Computed values

Task: estimate the HSE06 hybrid DFT result for O$_{2}$ as a molecular interstitial in a low-density model of amorphous InGaZnO$_{4}$ at 5.24 g/cm³ (void-adjacent site where it sits as triplet O$_{2}$ in charge state 0, one O not bonded to any metal, the other bonded to Zn at 2.40 Å) (remark: a learned potential made the glass; not checked against measurements, and a related check on crystals missed; one site in one model).
Answer: transition level below conduction band (0/-2) 0.37 eV, transition level below conduction band (0/-1) 0.55 eV and transition level below conduction band (-1/-2) 0.20 eV